Calculated properties

* tetragonal silicon(IV) sulfide: WC formation energy -0.65 eV/atom [measured: SiS2 (Ibam): formation enthalpy -250.6 kJ/mol (298 K)]